DFT results

ordered BeSe0.75S0.25 in Amm2; B1WC; BeS–BeSe mixing energy (P42/mnm endmembers as reference) 10.22 meV/atom